Calculated properties

β-Ga2O3 (C2/m) with Ta on 4.17% of the Ga sites (1.6×10²¹ cm⁻³), periodic array of neutral dopants, site beside 6 O, at the undoped r2SCAN lattice, site symmetry m, no spin-orbit coupling by TASK on r2SCAN geometries (remark: the same calculation in HSE06 missed its lab check; dopant states pin the Fermi level, so the carrier count is an estimate) => absorption-edge blueshift of the pristine host in the rigid-band approximation (RBA) at equivalent electron doping 1.101 eV, optical mass for the same number of electrons added to the frozen bands of the undoped host 0.459 m_0, unscreened ħω_p (undoped host, rigid bands, same electron concentration) 1.88 eV
heavily doped CdTe (F-43m) with 6.25% substitution of Cd by Al ([Al] = 9.0×10²⁰ cm⁻³), ordered doping with neutral centers, lattice parameters constrained to undoped r2SCAN+rVV10 values, excluding spin-orbit coupling by TASK on r2SCAN geometries (remark: the same calculation in HSE06 missed its lab check) => absorption-edge blueshift of the pristine host in the rigid-band approximation (RBA) at equivalent electron doping 1.147 eV, optical mass for the same number of electrons added to the frozen bands of the undoped host 0.421 m_0, unscreened ħω_p (undoped host, rigid bands, same electron concentration) 1.72 eV
magnesium-doped GaAlAs2 (P-4m2) containing 6.8×10²⁰ cm⁻³ of substitutional Mg_Al (6.25% of that sublattice), neutral dopants arranged periodically in an ordered alloy, fixed undoped r2SCAN cell, without spin-orbit interaction by LAK on r2SCAN geometries (remark: the same calculation in HSE06 missed its lab check) => increase in the optical absorption threshold energy 0.166 eV, optical effective mass of the valence-band holes 0.521 m_0, ħω_p 1.35 eV